Calculated properties

| crystal | system | functional | remark | bond length Cl-In (to the surface) [Å] | height above the adsorbate-free surface's top heavy atom [Å] |
|---|---|---|---|---|---|
| clean InP(110) | Cl atom (bonded to In of the surface) of reacted Si2Cl6 (split into Cl5Si2 (on P) and Cl (on In)), surface concentration Γ = 0.68 nm⁻² | r2SCAN+rVV10 | other products may be lower | 2.39 | 1.7 |